Simulation summary

Within r2SCAN, Mg3Eu2H10 (C2/m) is found to have an E_f of -0.43 eV/atom.

Within r2SCAN, InIrGe (Pnma) is found to have an E_f of -0.24 eV/atom.

Within r2SCAN, GaRuCa (P4/nmm) is found to have an E_f of -0.39 eV/atom.

Within r2SCAN+U, RhNiF6 (P312) is found to have an E_f of -1.94 eV/atom.

Within r2SCAN, Ga4RhNiSr2 (Amm2) is found to have an E_f of -0.57 eV/atom.

Within r2SCAN, Pt2Ag7Au2 (C2/m) is found to have an E_f of 0.02 eV/atom.

Within r2SCAN, Sn4Ni2Ca3 (C2/m) is found to have an E_f of -0.54 eV/atom.

Mn5V4Zr (P4/mmm) was studied in r2SCAN, where its E_f equals -0.19 eV/atom.